Simulation summary

Crystal	Symmetry	Theory	Remark	Formation energy from the elements [eV atom⁻¹]
TiWMn4	F-43m, cubic	r²SCAN+rVV10	doubtful: it includes the strain energy of another functional's geometry	0.12
Mg3Y3PtAgAl	P-6, hexagonal	MACE-MPA-0 (machine-learned potential)	-	-0.54